First-principles data

According to rev-vdW-DF2, Ag_4 on clean Si(100)-p(2×2) with buckled dimers (unreacted adsorbed state) (remark: the same calculation in r2SCAN+rVV10 missed its lab check; may include a change of the surface itself) has an energy of the heaped or upright form less the flat-lying form of 1.00 eV. According to DFT (PBEsol), Cu2 cluster adsorbed on monolayer WSe2 (unreacted adsorbed state) (remark: the same calculation in r2SCAN+rVV10 missed its lab check) has an energy of the heaped or upright form less the flat-lying form of -0.11 eV. At the r²SCAN+rVV10 level, a cluster of 5 W atoms on the clean (100) surface of distorted cubic TaN (unreacted adsorbed state) (remark: this method missed its lab check; rests on an intact structure that is metastable against reacting with the surface; the program warned about an electronic state; the slab's magnetism may be an artefact; a soft, vacancy-free slab, unlike the real crystal) shows an energy of the heaped or upright form less the flat-lying form of -0.60 eV. According to HSE06+D3(BJ)//r²SCAN+rVV10, Sb_6/α-cristobalite SiO2(101) with 4.9 single Si–OH groups per nm² (unreacted adsorbed state) (remark: the same calculation in r2SCAN+rVV10 missed its lab check; the flat form isn't level) has an energy of the heaped or upright form less the flat-lying form of -2.06 eV. According to r²SCAN+rVV10, a 5-atom W cluster on TiN(111) terminated by a complete F layer at the positions of the next N layer (unreacted adsorbed state) (remark: this method missed its lab check; a larger cell may hold a lower, longer shape; rests on an intact structure that is metastable against reacting with the surface; an idealized termination) has an energy of the heaped or upright form less the flat-lying form of -3.56 eV. At the RPBE level, a 6-atom W cluster on Cu(100) (unreacted with the surface) (remark: the same calculation in r2SCAN+rVV10 missed its lab check; rests on an intact structure that is metastable against reacting with the surface) shows an energy of the heaped or upright form less the flat-lying form of -0.25 eV. At the HSE06+D3(BJ)//r²SCAN+rVV10 level, a 6-atom Pt cluster on bare β-Si3N4(0001) (unreacted adsorbed state) (remark: the same calculation in r2SCAN+rVV10 missed its lab check; the surface is metastable, as it has a lower form; the flat form isn't level) shows an energy of the heaped or upright form less the flat-lying form of 1.43 eV. According to r²SCAN+rVV10, a 6-atom In cluster on a free monolayer of MoS2, with one top S in 16 missing (unreacted with the surface) (remark: this method missed its lab check; a larger cell may hold a lower, longer shape; the flat form isn't level) has an energy of the heaped or upright form less the flat-lying form of 0.05 eV.